Calculated properties

When a loss peak (mostly the symmetric C-H stretch of CH3 bonded to Si) in the infrared difference spectrum (after less before, reacting groups only, field normal to the surface, 20 cm-1 line width) of the step Cl* + SiMe3* → SiMe3Cl (earlier: SiMe3Cl dissociates at its bond to Cl) on uncovered (110) face of molybdenum (1.1 nm² supercell) is calculated with r2SCAN+rVV10 (remark: such values missed their lab check in r2SCAN+rVV10; the product may have lower forms), the harmonic wavenumber is 2993 cm-1. When Rh_C in C (Fd-3m) (charge 0, spin 1/2, about C3v symmetry, nucleus: C with 4 C at 1.52 to 1.55 Å, 5.44 Å from the atom with the most spin, mean of 3 alike) is calculated with DD-PBE0 on HSE06 geometries, the isotropic ¹³C hyperfine coupling a is 11.2 MHz, the axial ¹³C hyperfine coupling b (A∥ = a + 2b) is 1.12 MHz and the net spin on the atom (in its Voronoi cell) is 0.009 electrons. We ran r2SCAN+rVV10//rev-vdW-DF2 on the reaction cyclo[CH2CH2CH2CHCH2CH2CHCH]* → cod* + H* on Al/Cu-terminated θ-CuAl2(101) (cod: 1,5-cyclooctadiene) (remark: the same calculation in rev-vdW-DF2 missed its lab check; the barrier may be too low, as DFT didn't follow the whole path) and found that its activation barrier from the adsorbed reactant is 1.41 eV. We ran HSE06 on O_i near the interfaces of the Hf0.5Zr0.5O2/SiO2/Si(001) stack (1.5 Å into the amorphous SiO2 from interface 3, the second interface of SiO2 with Hf0.5Zr0.5O2, bonded to 1 O + 1 Si at charge 0, bonded to 2 Si at charge -2) (remark: one site in one model) and found that its net spin moment (charge state 0) is 0.00 μB, its length of the O atom's shortest bond, to O (charge state 0) is 1.450 Å and its intrinsic atomic orbital (IAO) charge of the O atom (charge state 0) is -0.46 e. We ran r2SCAN on MgZnO2 (Pmc21) with Ce on 3.12% of the Mg sites (6.6×10²⁰ cm⁻³) (ordered alloy, periodic array of neutral dopants, at the undoped r2SCAN lattice, no spin-orbit coupling) (remark: not checked against measurements) and found that its band velocity relative to the undoped band's (corrected for the array's band folding, at the Fermi surface) is 0.96, its spectral weight kept by the unfolded band (at the Fermi surface) is 93 %, its share of the band on Ce (at the Fermi surface) is 6.3 % and its share of the band on the replaced atom before doping (at the Fermi surface) is 0.3 %. We ran transition-state theory on RPBE with r2SCAN+rVV10's prefactor on a single Pt adatom at a close-packed step of Pt(100) (remark: the same calculation in r2SCAN+rVV10 missed its lab check on barriers) and found that its rate per path of descending the step by a hop (25 °C) is 3.3e-05 s⁻¹, its rate per path of descending the step by a hop (100 °C) is 0.080 s⁻¹, its rate per path of descending the step by a hop (250 °C) is 580 s⁻¹ and its rate per path of descending the step by a hop (400 °C) is 80000 s⁻¹. We ran LAK with a full core hole on r2SCAN geometries on an O atom (neighbours Ga at 1.89 Å (which has 5 O), Zn at 1.99 Å (4 O), Zn at 1.99 Å (4 O), Zn at 2.00 Å (4 O)) in a-InGaZnO (In:Ga:Zn = 1:3:2) (melt-quench model no. 8, without defects, 1 eV smearing, energy calibration from the experimental ZnO peak position) (remark: not checked against measurements; a learned potential made the glass) and found that its peak cross-section of the O K-edge absorption (1st of 2 peaks) is 0.95 Mb and its peak cross-section of the O K-edge absorption (2nd of 2 peaks) is 1.24 Mb. We ran ωB97M-V//ωB97X-D3(BJ) on gaseous Co(CO)2(PMe3) (name: dicarbonyl(trimethylphosphine)cobalt) (remark: not checked against measurements) and found that its adiabatic electron affinity is 0.52 eV. We ran RPBE//rev-vdW-DF2 on the reaction Al(dmap)* → Al* + dmap* on Al/Cu-terminated η2-CuAl(001) (axes b < c < a) (dmap: 1-dimethylamino-2-propoxide) (remark: this method puts whole depositions too far uphill) and found that its reaction energy (each species adsorbed separately) is 0.45 eV. When interstitial indium near the interface between amorphous SiO2 and amorphous InGaZnO4 in model 2 (3.7 Å into the amorphous SiO2 from interface 2, bonded to 4 O at charge +3, bonded to 1 O at charge +1, Fermi level at the VBM of amorphous InGaZnO4, against tetragonal In) is calculated with r2SCAN (remark: one site in one model; includes a wider rearrangement of the stack; not converged with the cell's size; not checked against measurements), the formation energy (charge +2) is -3.56 eV. When a Si atom (bonded to 1 F at 1.58 Å and 3 O at 1.60 to 1.61 Å; bonded to the added F; 5.9 Å into the amorphous SiO2 from the interface) at an O dangling bond (backed by one Si) with F in place of the O (charge 0; 5.8 Å into the amorphous SiO2 from the interface) in a stack of SiO2 on Si0.75Ge0.25(110) pseudomorphic to Si is calculated with r2SCAN ΔSCF on HSE06 geometries (remark: atoms' shifts narrowly missed their lab check; one small model of the interface; the frozen core made Si's shifts 12% too large in test molecules; includes this model's interface dipole), the core-level Si 2p binding-energy shift (relative to the mean line inside the Si0.75Ge0.25 without the defect) is 4.35 eV. When Si-decorated Σ7 twist boundary on (111) in face-centered cubic Cu (substitutional at Cu site, 2.58 solute atoms/nm²) is calculated with r2SCAN (remark: the solute changed the boundary's structure), the shortest Si-Cu distance is 2.46 Å, the Bader charge of the Si solute is 0.07 e and the expansion normal to the boundary, relative to the clean one is -0.01 Å. When the gas-phase ligand-exchange reaction WH3Cl2 + SiH4 → WH4Cl + SiH3Cl is calculated with PBE0-D3(BJ)//ωB97X-D3(BJ) (remark: not checked against measurements; the saddle lies below the separated products; strong spin-orbit coupling is left out), the activation enthalpy at 298 K (from separated reactants, doublet path) is 63.7 kJ/mol. When the band of the Si-H stretch of SiH bonded to three Si (2 modes per cell) beside the reacting site before the step Ge2H6(g) → GeH3* + GeH3* (at two bonded surface atoms (bare Ge and bare Ge)) on otherwise hydrogen-terminated Si(110) surface (1.3 nm² supercell) is calculated with r2SCAN+rVV10, the harmonic wavenumber (intensity-weighted mean) is 2141 cm-1, the anharmonic wavenumber (Morse estimate) is 2061 cm-1 and the harmonic wavenumber with D in place of H is 1539 cm-1. We ran r2SCAN+rVV10 on the reaction Si-O + NH3 → Si-NH2 + H-O of one molecule with one Si-O bond in SiO2 (amorphous, densified) (attack on Si bonded to 4 O, cleaving one typical 1.62 Å bond to O that bridges 2 Si at 125°) (remark: not checked against measurements; the glass is a bond-switching model; other bonds change too) and found that its energy of the molecule beside the bond before it reacts (relative to the free gas and the empty glass) is 0.87 eV. When the recoil ejection of Cl from the surface of HCl-modified H:Si0.5Ge0.5(100)-(2×1) (2.4 added HCl/nm², originally one H per dimer atom) (PKA: outermost Cl with 1 Cl–Si bond to the surface, direction: outward normal, cell: 1.22 nm², temperature: 0 K) is calculated with RPBE on r2SCAN geometries (remark: not checked against measurements), the frozen-atom removal energy (to take neutral Cl far away with every atom frozen) is 4.14 eV. When the wet-etch reaction in which HF in water breaks the Si-Si bond of silicon modeled as a SiH2(SiH3)-SiH3 cluster (+1 explicit H2O, [etchant] = 1 M, associative route) is calculated with r2SCAN-D4/SMD//B3LYP-D4 (remark: this method missed its lab check), the Gibbs energy of the reactant complex relative to the separated reactants (25 °C) is 23.3 kJ/mol, the Gibbs energy of the first transition state relative to the separated reactants (Si-F forms and H transfer, 25 °C) is 149.6 kJ/mol, the Gibbs energy of the second transition state relative to the separated reactants (Si-Si breaks and H transfer, 25 °C) is 147.8 kJ/mol and the Gibbs energy of the product complex relative to the separated reactants (25 °C) is -42.5 kJ/mol. When an O atom (bonded to 2 In, 1 Ga and 1 Zn; 3.03 Å from the defect) at an O vacancy holding two H (charge +2; as one H on metal and a hydroxyl; the missing O was bonded to 1 In, 1 Ga and 2 Zn; nearest metals Zn at 2.0 Å, Zn at 2.0 Å, In at 2.2 Å, Ga at 2.4 Å and Zn at 3.4 Å) in a-InGaZnO (In:Ga:Zn = 1:1:2) is calculated with r2SCAN (remark: not checked against measurements; a learned potential made the glass; without the cell's charged background, about 0.2 eV higher per unit of positive charge; with the core hole its sign may differ), the initial-state O 1s binding-energy shift (relative to its element's mean in the defect-free film) is 0.67 eV and the initial-state O 1s binding-energy shift (relative to the same atom without the defect) is 0.23 eV. We ran r2SCAN on V_As near the Al2O3/InAs(001) interface (In-terminated InAs) (site 2.0 Å inside InAs from interface 1, where the upper (001) face of InAs, terminated by cations, meets Al2O3, with 4 In nearest neighbours) (remark: one site in one model; one charge is only metastable; a nearby site is lower; a lower state of another sort isn't counted; includes a wider rearrangement of the stack; the defect moves or rebonds away from this site; not converged with the cell's size; the same calculation in HSE06 missed its lab check) and found that its transition level above valence band of InAs (+2/+1) is -0.12 eV and its transition level above valence band of InAs (+1/-1) is 0.80 eV. When AlP (space group F-43m) doped with Se to 1.5×10²¹ cm⁻³ (6.25% substitution of P) (neutral dopants in a periodic supercell, undoped r2SCAN lattice parameters, without SOC) is calculated with LAK on r2SCAN geometries (remark: not checked against measurements), the shift of the valence band edge on doping (aligned at the host's cores) is -0.114 eV, the spectral weight kept by the valence band edge is 98 %, the share of the valence band edge on Se is 2.7 %, the shift of the conduction band edge on doping (aligned at the host's cores) is -0.071 eV, the spectral weight kept by the conduction band edge is 99 % and the share of the conduction band edge on Se is 3.2 %. We ran RPBE//rev-vdW-DF2 on the reaction Ni(EtCp)2(g) + 4 AlH3(N(CH3)3)(g) → NiAl3(s) + Al(EtCp)(g) + EtCpH(g) + 4 N(CH3)3(g) + 11/2 H2(g) (EtCpH: 1-ethylcyclopentadiene) (remark: this method missed its lab check, putting depositions too far uphill) and found that its electronic reaction energy is -2.76 eV, its reaction free energy with each gas at 1 bar (200 °C) is -6.76 eV, its reaction free energy with each gas at 1 bar (300 °C) is -7.55 eV and its reaction free energy with each gas at 1 bar (400 °C) is -8.35 eV. When a shorted capacitor of polar (Pca21) ZrO2 (111) between Ru(0001) electrodes (6 cation planes thick, hcp Ru strained to fit the film, abrupt single-domain model, polarization counted from cubic fluorite, polarized from bottom to top, with one O vacancy just above cation plane 5 from the bottom (by its place in the cubic fluorite), on a site that is fourfold in the bulk, one per 46 Å², neutral cell, planes counted from the interface that the polarization points away from) is calculated with r2SCAN+rVV10 (remark: not checked against measurements), the density of states at the Fermi level in cation plane 1 is 0.091 per eV per cation, the density of states at the Fermi level in cation plane 2 is 0.0052 per eV per cation, the density of states at the Fermi level in cation plane 3 is 0.00036 per eV per cation, the density of states at the Fermi level in cation plane 4 is 0.00073 per eV per cation, the density of states at the Fermi level in cation plane 5 is 0.0086 per eV per cation and the density of states at the Fermi level in cation plane 6 is 0.15 per eV per cation. We ran HSE06 ΔSCF on r2SCAN geometries on N_B-N_B in h-BN (P6_3/mmc) (at the measured lattice, charge 0, atom: N with 3 B at 1.44 Å, 3.1 Å from the defect) (remark: such values missed their lab check) and found that its core-level N 1s binding-energy shift (relative to the perfect crystal) is -0.22 eV. We ran PW6B95-D3(BJ)//ωB97X-D3(BJ) on the gas-phase abstraction Cu(hfac)(vtms) + CH3 → Cu(Si(CH2)(CH3)2(CHCH2))(hfac) + CH4 (hfac: hexafluoroacetylacetonate, vtms: vinyltrimethylsilane, SiC5H12) (remark: the same calculation in ωB97M-V missed its lab check on activation energies) and found that its activation enthalpy at 298 K (from separated reactants, doublet path) is 32.5 kJ/mol. We ran optB86b-vdW on r2SCAN geometries on Cu_i diffusion in RuSi (Pm-3m) (remark: not checked against measurements) and found that its migration barrier (in all three dimensions) is 0.66 eV and its solution energy at the highest saddle (against bulk Cu) is 6.57 eV. When In_i in Ti2CN (I4_1/amd) (chemically ordered alloy) is calculated with optB86b-vdW on r2SCAN geometries (remark: not checked against measurements; it pushes an atom of N off its site), the solution energy (against bulk In) is 12.30 eV. We ran r2SCAN + transition-state theory with r2SCAN vibrations on the Si adatom on the Pd-terminated (11-20) surface of Fe2P-type Pd2Si (ideal bulk truncation, energetically most favorable termination) (remark: this method missed its lab check on pure metals' adatoms; the vibrations may not be converged with the k-points; a lower path may exist; no saddle was resolved above the path's highest minimum; the saddle point is unconfirmed; this ideal face wouldn't be stable in equilibrium; the crystal distorts easily, so it may depend on the cell; may be far off, as the crystal is nearly unstable; an unusually large prefactor, for which the harmonic approximation is untested) and found that its log10 of the defect's own diffusion coefficient in cm²/s at 300 °C (along [001]) is -7.4, its log10 of the surface mass-transport diffusivity δD in cm³/s at 100 °C (along [001], stoichiometric crystal) is -29.3, its log10 of the surface mass-transport diffusivity δD in cm³/s at 300 °C (along [001], stoichiometric crystal) is -23.6 and its log10 of the surface mass-transport diffusivity δD in cm³/s at 400 °C (along [001], stoichiometric crystal) is -22.1. When Si migration by the vacancy mechanism in NbAl3 (I4/mmm) (on Al's site, paired with a vacancy of Al) is calculated with RPBE on r2SCAN geometries (remark: not checked against measurements), the solute-vacancy binding energy (positive if they attract) is 0.30 eV. We ran HSE06 ΔSCF on r2SCAN geometries on a hydroxyl's O at interstitial H (charge +1) in a-InGaZnO (In:Ga:Zn = 2:1:3) (remark: a learned potential made the glass; without the cell's charged background, about 0.2 eV higher per unit of positive charge; some sites include a lasting rearrangement of the glass) and found that its core-level O 1s binding-energy shift (relative to its element's mean in the defect-free film, mean over the 5 sites where it's bonded to 1 In and 2 Zn) is 1.27 eV and its core-level O 1s binding-energy shift (relative to its element's mean in the defect-free film, mean over the 5 sites where it's bonded to 3 Zn) is 1.64 eV. We ran r2SCAN+rVV10 on polar Pca2₁ ZrO2 with cation-site fractions of 6.25% Y and 3.12% Mo (zero stress, single Zr29Y2MoO64 SQS, single domain, axis 1 ∥ long axis, axis 3 ∥ P (fluorite reference)) (remark: not checked against measurements) and found that its piezoelectric constant e33 is -1.88 C/m², its piezoelectric constant e31 is -2.18 C/m², its piezoelectric constant e32 is -2.15 C/m², its piezoelectric constant e15 is -0.29 C/m² and its piezoelectric constant e24 is 0.77 C/m². We ran PBEsol ΔSCF on r2SCAN+rVV10 geometries on a C atom (in CO; bonded to O, and to Co of the surface; one of 2 alike) of the adsorbed product of the step Co(C5H5)(CO)* → Co(C5H5)* + CO* (earlier: CoCp(CO)2 dissociates at its bond to CO) on uncovered (0001) face of cobalt (adsorbed at an areal density of 1.19/nm²) (remark: its lab check passed, but had no case like this; the product may have lower forms) and found that its core-level C 1s binding energy (from the Fermi level, calibrated to one measured line) is 285.82 eV. We ran HISS on Si_La in hexagonal La2O3 (net magnetization 0 μB (q = +1), 1 μB (q = 0)) (remark: one charge is never the lowest (negative U); depends on the cell's size; this method missed its lab check) and found that its transition level above valence band (+1/0) is 5.38 eV and its transition level below conduction band (+1/0) is 0.51 eV.